Calculated properties

AM05 gives Ge substituting for In in famatinite-type InGa3P4 (I-42m) (1 in 4) (remark: doubtful: it includes the strain energy of another functional's geometry) a substitution energy E_sub of 1.09 eV.

DFT (r2SCAN) gives Ga6 Pt1 Sr1 (P4/mmm) a cell length a of 4.388 Å and a unit-cell edge length c of 8.073 Å.

HSE12 gives Nb1 O6 Pb2 Ti1 (P4/mmm) a density of states within about 0.4 eV of the Fermi energy of 0.213 states/eV per atom.

rev-vdW-DF2 gives Sb incorporated on the Se sublattice (site 1 of 4) in Pt5 Se8 Te2 (P-1) (1 of 16 replaced) (remark: doubtful: it includes the strain energy of another functional's geometry) a substitution energy E_sub of 0.20 eV.

rigid-ion Morse (force field) gives Ge2 O5 Zn1 (C2/c) a Hill-averaged shear modulus GH of 65.10 GPa, an E_Hill of 173.2 GPa, a Γ-point frequency of the computational cell's topmost phonon branch of 954.4 cm-1, a Hill-averaged Poisson ratio of 0.331, a speed of sound (longitudinal, polycrystalline) of 6.928 km/s and a polycrystalline transverse sound velocity of 3.486 km/s.

SevenNet-l3i5 (machine-learned potential) predicts that Br1 Cl1 Cu2 I4 (Pm) has a polycrystalline transverse sound velocity of 1.012 km/s and a θD from the mean sound velocity of 105.0 K.

DFT (r2SCAN) gives Ga incorporated on the Mg sublattice in Cd1 Mg1 S1 Se1 (P4/mmm) (1 of 8 replaced) (remark: doubtful: it includes the strain energy of another functional's geometry) a substitution energy E_sub of 2.73 eV.

DFT (r2SCAN) gives a (100) slab of As5 Ga4 In1 (I-4m2) (6.1 Å slab) an IP of 5.10 eV.

HISS+SOC gives Al3 Ge2 Pt1 Y3 (P-62m) a density of states within about 0.4 eV of the Fermi energy of 0.322 states/eV per atom.

DFT (LDA) predicts that Ag2 Nb1 Pd5 (Fmmm) has a density of states within about 0.4 eV of the Fermi energy of 0.493 states/eV per atom.

optB88-vdW predicts that a (010) slab of Au6 In2 Pd1 (C2/m) (8.2 Å slab) (remark: doubtful) has a density of states within about 0.2 eV of the Fermi energy of 0.312 states/eV per atom.

optB88-vdW predicts that a (100) slab of Ca1 Ir1 Ni1 P2 (I-4m2) (5.9 Å slab) has a vacuum work function of 3.89 eV.

hybrid DFT (HSE06) predicts that the (100) surface of In2BPAs2 (Imm2) (7.6 Å film) (remark: doubtful: it includes the strain energy of another functional's geometry) has a surface energy γ of 0.32 J/m2.

DFT (PBEsol) predicts that neutral interstitial Au in Au1 Ba2 Ga4 Pt3 (P-4m2) (30-atom host supercell, chemical potentials taken from the elemental phases) has a defect formation energy of 1.02 eV.

DFT (r2SCAN) gives Al4 S1 Se1 Si2 (I-4) an average volume per atom of 22.5 Å³/atom.

r²SCAN+rVV10 predicts that Rh substituting for In in orthorhombic LaInO3 (Pnma) (1 in 8) (remark: doubtful: it includes the strain energy of another functional's geometry) has a substitution energy E_sub of 2.26 eV.

hybrid DFT (HSE06) predicts that a (010) slab of Al6 As5 P1 (Cm) (12.0 Å slab) has a CBM depth below vacuum of 4.18 eV.

rVV10 predicts that Ir3 Si1 (I4/mcm) (remark: doubtful: the average over energy may be far from the value at the Fermi level itself, and can even change the other way) has a density of states within about 0.4 eV of the Fermi energy of 0.600 states/eV per atom.

WC gives D019 MoCo3 (P6_3/mmc) a density of states within about 0.4 eV of the Fermi energy of 0.904 states/eV per atom, a spin polarization near the Fermi level of -0.97 % and a maximum spin magnetic moment on a single atom of 0.322 Bohr magnetons.

PET-OMat-S+D3(BJ) (machine-learned potential) gives Br1 Cl1 Ti1 (Cm) a bulk modulus of 33 GPa.

HISS+SOC gives Se1 Te2 Zr3 (Cmcm) a computed bandgap of 0.00 eV.

DFT (r2SCAN) predicts that a (100) slab of Ba2 Ca1 S3 (Immm) (8.6 Å slab) has a CBM depth below vacuum of 1.49 eV.

hybrid DFT (HSE06) predicts that Cd8 O2 S1 Se5 (P1) has a ΔE_mix vs. Pmn21 Cd4OS3 and Pmn21 Cd4OSe3 of 0.351 meV per atom.

PET-OMAD-S (machine-learned potential) gives a (100) slab of Au3 Pd4 Sn1 (I4/mmm) (6.3 Å slab) a surface energy γ of 1.36 J/m2.